Computed values

According to DFT-r2SCAN, orthorhombic TiCuSi (Pnma) has a Drude plasma energy of 2.7 eV, a root-mean-square Fermi velocity of 0.25 ×10⁶ m/s, a logarithmic moment ω<sub>ln</sub> of the Eliashberg function of 24 meV, an Allen–Dynes root-mean-square phonon frequency ω<sub>2</sub> of 28 meV, a product λ⟨ω²⟩ of electron-phonon coupling strength and mean-square phonon energy of 220 meV² and a phonon energy at which the cumulative electron-phonon coupling λ(ω) reaches half its total of 25 meV.
According to DFT-r2SCAN, hexagonal Ca<sub>2</sub>VIr<sub>3</sub> (P6<sub>3</sub>/mmc) has an a-axis plasma energy of 3.4 eV and a Drude plasma energy ħω_p in the c direction of 4.5 eV.